Calculated properties

| compound | symmetry | system | theory | remark | result |
|---|---|---|---|---|---|
| anatase TiO2 with 1 Ba for Ti and 1 O vacancy in 12 formula units | - | lowest arrangement found, stress-free, space group P1 | DD-PBE0 on r²SCAN+rVV10 geometries | not checked against measurements; the anatase cell is partly reconstructed | calculated VBM–CBM gap 4.18 eV |
| adsorbed cyclo[CH(CH₂CH₃)CH₂CH₂CH₂CH₂] on the Ni-terminated δ-Ni₂Si(100) surface (axes b < a < c) | - | - | rev-vdW-DF2 | - | shortest interfacial H–Ni bond, adsorbate H to surface Ni 1.77 Å; longest carbon-carbon bond length in the adsorbate 1.55 Å; intramolecular C–H bond length of the adsorbed species 1.14 Å |
| dissociative electron attachment to gas-phase CF₂=CH forming C₂HF⁻ + F | - | parent molecule: 2,2-difluorovinyl radical | CCSD(T)//ωB97X-D3(BJ) | not checked against measurements | E_th (thermochemical, 0 K) 2.88 eV |
| Er-doped wurtzite AlN with Er on 50% of cation sites | - | unstressed, one Al₂₄Er₂₄N₄₈ SQS, +P to −P along the lowest unconstrained path located, 48 f.u. switched | r²SCAN+rVV10 | not checked against measurements | polarization reversal barrier 41.5 meV per formula unit |
| alpha-Al2O3 | R-3c | Zn on Al's site next to a vacancy of O, charge -1, atom: Al with 5 O at 1.80 to 2.00 Å, 2.0 Å from the defect | r2SCAN | - | net Bader charge on Al in the ground state 2.48 e; Al Bader charge variation ΔQ with respect to the perfect lattice -0.04 e |
| α-cristobalite SiO₂(101) at a single-silanol coverage of 4.9 groups/nm² | - | etch step (*O)3Si(OCH3) + HF(g) → (*O)2SiF(OCH3) + *OH (HF breaking the Si-O back bond), 1.63 nm² supercell | RPBE//r²SCAN+rVV10 | not checked against measurements | ΔE_ads prior to reaction (< 0 when bound) -0.44 eV; ΔE_rxn from isolated reactants to product 0.90 eV; reaction energy from separated reactants to product at the most favorable site found -0.10 eV |
| Si(110), with one H on each top Si atom | - | etch step (*Si)(*SiH)SiF2 + H2O2(g) → (*Si)SiF2(OH) + *SiH(OH) (H2O2 breaking the Si-Si chain bond; once the site has reacted with 1 HF), 1.25 nm² cell | RPBE//r²SCAN+rVV10 | not checked against measurements | ΔE_rxn from isolated reactants to product -3.48 eV; reaction energy from separated reactants to product at the most favorable site found -3.55 eV |
| RuCp2 adsorbed on hydroxylated β-Ga2O3(010), with 5.8 terminal OH and 5.8 bridging OH per nm² | - | coverage 0.73 per nm², intact | HSE06-D3//r²SCAN+rVV10 | not checked against measurements | ΔE_ads (negative means binding) -0.87 eV |
| transfer of one CH₃CH(CH₃)OH ligand from adsorbed Ti(CH₃CH(CH₃)OH)(NH) onto the N/Ti-terminated TiN(100) surface to leave adsorbed Ti(NH) | - | - | harmonic transition-state theory on RPBE//rev-vdW-DF2 | - | log10(k_1/s⁻¹), forward step, T = 200 °C 5.1; log10(k_1/s⁻¹), forward step, T = 300 °C 6.5; log10(k_1/s⁻¹), forward step, T = 400 °C 7.6; log10 k_b (s⁻¹ per site, unit coverages) at 300 °C 10.9 |
| gaseous YH(OMe) | - | name: hydrido(methoxo)yttrium | ωB97M-V//ωB97X-D3(BJ) | not checked against measurements | EA (adiabatic) 0.78 eV |
| the gas-phase ligand exchange In(CH3)3 + Al(CH3)2Cl → In(CH3)2Cl + Al(CH3)3 | - | - | ωB97M-V//ωB97X-D3(BJ) | not checked against measurements | molar reaction enthalpy Δ_rH at T = 298 K 11.0 kJ mol⁻¹; reaction Gibbs energy Δ_rG at 100 °C and 1 bar 15.6 kJ mol⁻¹; reaction Gibbs energy Δ_rG at 200 °C and 1 bar 16.9 kJ mol⁻¹; reaction Gibbs energy Δ_rG at 300 °C and 1 bar 18.1 kJ mol⁻¹; reaction Gibbs energy Δ_rG at 400 °C and 1 bar 19.4 kJ mol⁻¹ |
| dissociation of adsorbed CH₂CHCH into CHCHCH* and H* on Si-terminated t-MoSi₂(112) (tetragonal) | - | - | rev-vdW-DF2 | this method missed its lab check | activation energy (E_a) relative to the adsorbed reactant state 1.42 eV |
| NH₂/NH-terminated amorphous Si₃N₄ (4.3 NH₂/nm², 4.3 NH/nm²) | - | reaction N-H* + WF6 → N-WF5* + HF at a full inhibitor layer of acetic acid (bound by AcOH + NH2* → C2H3O2* + NH3; 4.3 per nm²), 1.16 nm² surface unit cell, gas-phase pressure of 10 Pa | transition-state theory on optB88-vdW//r²SCAN+rVV10 | not checked against measurements; its edge-sharing tetrahedra may be unusually reactive; one patch of a glass that a learned potential made; the slab has a lower form; with estimated vibrations | log10 of the site-normalized net reaction rate in s⁻¹ at 250 °C, with competing channels neglected -7.2; log10 of the site-normalized net reaction rate in s⁻¹ at 400 °C, with competing channels neglected -5.7; log10 of the site-normalized net reaction rate in s⁻¹ at 550 °C, with competing channels neglected -4.7 |
| an isolated pair of neutral O and In atoms | - | lowest electronic state found, relative to the separate atoms | scalar-relativistic Hartree-Fock | not checked against measurements | energy relative to the separated atoms at R = 1.8 Å -0.918 eV |
| Rh in place of one Al atom 2.1 Å below the Al/Ni-terminated NiAl(110) surface | - | - | rev-vdW-DF2 | - | h_Rh above the clean-surface top atomic plane -2.13 Å; off-center displacement of Rh 0.01 Å; r(Rh–nearest Ni) 2.52 Å; r(Rh–nearest Al) 2.76 Å; Bader charge on Rh -0.82 e; Δr_max (host atoms) 0.16 Å |
| bare W(110) | - | bis(ethylbenzene)molybdenum adsorbed on a full inhibitor layer of butylphosphonic acid (bound by BuPO3H2 → PC4H10O3* + ½ H2; 5.4 per nm²), 1.48 nm² cell | transition-state theory on optB88-vdW//r²SCAN+rVV10 | not checked against measurements; with estimated vibrations | log10 of the rate coefficient for molecular desorption in s⁻¹ at 150 °C 9.2; log10 of the rate coefficient for molecular desorption in s⁻¹ at 250 °C 11.0; log10 of the rate coefficient for molecular desorption in s⁻¹ at 350 °C 12.1 |
| single F atom inserted into amorphous Ta₄N₅ | - | mean over sampled cells, zero-point vibrations neglected | RPBE on rescaled r²SCAN geometries | not checked against measurements; a most stable site has a host atom moved to another place, and a lower one may have been missed; an unconverged hop may be higher; for H in metallic glasses such barriers are mostly above the measured ones; a learned potential made the glass | diffusion activation energy 2.82 eV |
| the reaction CH3C(CH)N* + O* → CH3C(C)N* + OH* on Co(0001) | - | - | r²SCAN+rVV10//rev-vdW-DF2 | not checked against measurements | reaction energy for separately adsorbed reactants and products 0.42 eV |
| H_i in a-In-Ga-Zn-O (In:Ga:Zn = 5:1:6) | - | sample #2, 162 atoms | r²SCAN + transition-state theory | a learned potential made the glass; the activation energy is too high, to judge by measurements | activation energy of diffusion for the defect in the +1 charge state, 100–400 °C 0.95 eV; log10 of the pre-exponential factor of the diffusion coefficient in cm²/s, q = +1, from 100 to 400 °C -2.0 |
| α-quartz GeO₂ | P3₁21 | F dopant on an O site, charge -1, atom: Ge with 3 O at 1.79 to 1.86 Å, 1 F at 1.88 Å and 1 Ge at 2.48 Å, 1.3 Å from the defect | r2SCAN | - | net Bader charge on Ge in the ground state 2.14 e; Ge Bader charge variation ΔQ with respect to the perfect lattice -0.38 e |
| isolated system of one neutral oxygen atom and one neutral chromium atom | - | best candidate found for the electronic ground state | scalar-relativistic r²SCAN | - | ΔE from the lowest to the next-lowest electronic configuration found at R = 0.4 Å 0.51 eV; ΔE from the lowest to the next-lowest electronic configuration found at R = 0.45 Å 0.30 eV; ΔE from the lowest to the next-lowest electronic configuration found at R = 0.5 Å 0.96 eV; ΔE from the lowest to the next-lowest electronic configuration found at R = 0.6 Å 0.50 eV; ΔE from the lowest to the next-lowest electronic configuration found at R = 0.7 Å 0.80 eV; ΔE from the lowest to the next-lowest electronic configuration found at R = 0.8 Å 0.96 eV |
| NaCl-type GaN with 8.33% Zn and 4.17% Nb substitution on the cation sublattice | - | zero stress, one Ga₄₂Zn₄Nb₂N₄₈ special quasirandom structure (SQS) | r2SCAN | not checked against measurements | a 4.246 Å |
| zinc-blende SiGe | - | missing Ge atom, an ordered alloy, charge -3, spin 1/2, about C2v symmetry, nucleus: Si with 4 Ge at 2.41 to 2.46 Å, 4.39 Å from the atom with the most spin, mean of 2 alike | DD-PBE0 on HSE06 geometries | a lower, rearranged state exists; the state is in doubt | local spin population from Voronoi analysis 0.042 electrons |
| single Re atom on free-standing monolayer 1H-WSe₂ with a single W vacancy | - | - | RPBE on r²SCAN+rVV10 geometries | the same calculation in r2SCAN+rVV10 missed its lab check; a second code binds it more weakly | −ΔE_ads at the most stable site, relative to the free atom 10.62 eV |